Computed values

| Formula | System | Theory | Remark | Segregation energy with the solute's ground-state site in bulk CuAl₂ taken as zero (negative when bound) [eV] |
|---|---|---|---|---|
| θ-CuAl₂ asymmetric 31° (5̄ 3̄ 4)/(3̄ 2 1) GB with interstitial O | site ranked 29 of 88 by stability with a machine-learned interatomic potential (1 = most stable), 0.91 solute atoms/nm² | DFT (PBEsol) | not checked against measurements | 0.77 |